Simulation summary

At the r2SCAN with HSE06 band edges level, zinc oxide (0001) with a zinc overlayer (remark: this method failed its lab check) shows an n-type barrier height of -0.02 eV and a p-type barrier height of 2.52 eV.
At the r2SCAN+rVV10 level, the indium antimonide (110)/HgCdTe2(100) [zincblende (110)] interface, fit 2 shows a W_sep of 0.89 J/m^2, a closest approach of atoms across the junction of 2.78 Å and an interface dipole potential step of -0.06 eV.